Calculated properties

Sn₅Ge₃Si₄ in P1, neutral Si vacancy defect (next to 2 Si and 2 Sn), 24-atom supercell, referenced to the pure elements
functional: hybrid DFT (HSE06)
remark: doubtful: it includes the strain energy of another functional's geometry
E_f: 2.09 eV

Ti₂Ir₂In in P4/mbm, neutral antisite In on the Ir sublattice, 40-atom supercell, referenced to the pure elements
functional: hybrid DFT (HSE06)
remark: doubtful: it includes the strain energy of another functional's geometry
E_f: 1.58 eV